Computed values

[BEEF-vdW on rescaled rev-vdW-DF2 geometries] single Sn-for-Mo substitution 2.4 Å deep in the Si-terminated (10-11) slab of hexagonal MoSi2 (remark: the same calculation in rev-vdW-DF2 missed its lab check on pure metals; metastable, as a structure with a displaced host atom lies over 1 eV lower): substitution energy (Sn taken from solid α-Sn, Mo returned to solid Mo) = 4.71 eV, segregation energy (from the like site 4.6 Å deep, negative if this site is favored) = -0.68 eV
[HSE06-D3(BJ)//r2SCAN+rVV10] exposed (100) plane of delta-phase ZnCl2, ligand transfer Cl* + Zn(C2H5)2 → C2H5* + ZnCl(C2H5), which hands C2H5 to a top Zn atom (originally bonded to 4 Cl), in-plane supercell area: 1.82 nm2 (remark: r2SCAN+rVV10 missed its lab check on barriers; a lower path may exist; the saddle may be that of another motion): activation barrier (from the adsorbed state) = 0.77 eV, transition-state energy (relative to the separated reactants) = 0.17 eV, reverse barrier (from an intermediate) = 0.18 eV, overall barrier (largest rise from any state to a later one, desorption included) = 1.16 eV
[PBEsol] amorphous SiO2 with 4.1 OH per nm², band of the Si-O stretch of OH bonded to Si (mixed with the symmetric Si-O stretch of OH bonded to Si; motion of the slab's own bonds; the 3rd highest in wavenumber of 3 such; one mode per cell) at the reacting site after the step O-H* + SiMe3Cl → O-SiMe3* + HCl, 1.5 nm² cell (remark: one small patch, and a learned potential made the glass; the product may have lower forms): mean length of the stretching bonds = 1.642 Å
[HSE06] HfO2 in Pca21, Al on Hf's site next to Al on Hf's site, charge -1, spin 1/2, about C1 symmetry, nucleus: Hf with 7 O at 2.05 to 2.33 Å, 3.48 Å from the atom with the most spin (remark: this charge is never the stable one; the electron may be partly the host's own; the isotropic part lacks core polarization): isotropic ¹⁷⁷Hf hyperfine coupling a = -5.19 MHz, axial ¹⁷⁷Hf hyperfine coupling b (A∥ = a + 2b) = 0.26 MHz
[r2SCAN with semicore states] amorphous In-Ga oxide (In:Ga = 1:2), O atom (bonded to 2 In and 2 Ga at 1.85 to 2.63 Å), defect-free, quenched sample 6 (remark: such values missed their lab check; a learned potential made the glass): quadrupole coupling C_Q of ¹⁷O = 3.93 MHz
[DD-PBE0 on HSE06 geometries] zircon-type hafnium silicate, tin-for-hafnium substitution, charge -1, spin 1/2, about D2d symmetry, nucleus: Hf with 8 O at 2.08 to 2.27 Å, 6.59 Å from the atom with the most spin, mean of 4 alike (remark: this charge is never the stable one; the isotropic part lacks core polarization): isotropic ¹⁷⁷Hf hyperfine coupling a = 2.84 MHz, axial ¹⁷⁷Hf hyperfine coupling b (A∥ = a + 2b) = 0.16 MHz
[HSE06 + one-dimensional multiphonon theory] zinc-blende gallium arsenide, oxygen–vacancy complex (O_As–V_As), total spin moment of 0 μB in the 0 charge state and 1 μB in the -1 charge state (remark: one charge is never the lowest (negative U); the same atoms are lower as another defect; from an extrapolated curve; other routes probably dominate; such values missed their lab check badly, and real capture can be far faster): direct multiphonon capture cross-section at 300 K (hole capture at charge -1) = 1.1e-22 cm², direct multiphonon capture cross-section at 450 K (hole capture at charge -1) = 2e-20 cm², direct multiphonon capture coefficient at 300 K (hole capture at charge -1) = 1.6e-15 cm³/s, activation energy of the capture cross-section near 300 K (hole capture at charge -1) = 0.37 eV
[B3LYP-D4/C-PCM] the first transition state in the aqueous cleavage of the Si-O bond of Si(OSiH3)(OH)F-OSiH3 (a cluster model of SiO2) by OH⁻ with N(CH3)4⁺, 3 further explicit waters, etchant at 1 mol/L, its parts already together, associative path; at this point: Si-O forms and 2 H transfers: Si-O distance (bond to the leaving group) = 1.641 Å, magnitude of the imaginary frequency = 144 cm-1, Si-O distance (forming bond) = 2.258 Å, angle between the forming bond and the bond to the leaving group = 82 degrees
[ωB97M-V/SMD//B3LYP-D4 with no outer waters] [Y(C5H7O2)(OH)(H2O)5]⁺ in aqueous solution, square antiprismatic, singlet, ligand bound by 2 carbonyl O; ligand, in any protonation state: acetylacetonate: HOMO energy = -8.746 eV, LUMO energy (may be a diffuse state) = 0.461 eV, continuum solvation energy = -326.7 kJ/mol, dipole moment (about the center of mass) = 8.19 D
[ωB97M-V/C-PCM//B3LYP-D4] the aqueous cleavage of the Ge-O bond of Ge(OH)F2-OSiH3 (a cluster model of SiGe's oxide) by OH⁻, 3 further explicit waters, etchant at 1 mol/L, associative path (remark: this method missed its lab check; the change with temperature is unreliable): log10 of the Eyring rate per bond in s⁻¹ (80 °C, 1 mol/L of etchant) = 4.1
[ωB97X-D3(BJ)] gas-phase protolysis Sc(MeCp)3 + HI → Sc(MeCp)2I + MeCpH, MeCpH: 1-methylcyclopentadiene: reaction entropy at 298 K and 1 bar = 48.4 J/(mol K), zero-point contribution to the reaction enthalpy = 11.4 kJ/mol
[r2SCAN+rVV10] pristine β-Si3N4(10-10), surface Si atom (bonded to 3 N, and to Cl of the adsorbate; 0.1 Å above the adsorbate-free surface's top heavy atom) beside intact adsorbed HCl, θ = 0.76 nm⁻² (remark: at best metastable, as a reacted form is lower): shortest bond length Si-N = 1.65 Å, longest bond length Si-N = 1.67 Å, bond length Si-Cl (to the adsorbate) = 2.48 Å